Calculated properties

Ni(EtCp)2 adsorbed on Al-terminated Ni2Al3(10-11) by r2SCAN+rVV10//rev-vdW-DF2 (remark: the same calculation in rev-vdW-DF2 missed its lab check on binding energies) -> adsorption free energy in the harmonic approximation at 200 °C and 10 Pa -0.21 eV, adsorption free energy in the harmonic approximation at 300 °C and 10 Pa 0.12 eV, adsorption free energy in the harmonic approximation at 400 °C and 10 Pa 0.44 eV